Simulation summary

We ran one-shot HSE06 on r²SCAN+rVV10 orbitals and geometries on a free-standing Hf₀.₅Zr₀.₅O₂ slab (parent phase: polar orthorhombic Pca21, orientation: (100), cation layers: 6) ([001] polar axis, Hf and Zr on alternating atomic planes, H₂O adsorbed on both surfaces at 2 per 26 Å² each) (remark: not checked against measurements; the bare film is only metastable; sensitive to the arrangement of H) and found that its shift in bulk-based ionization potential from the bare-slab value (averaged over both surfaces) is -1.64 eV.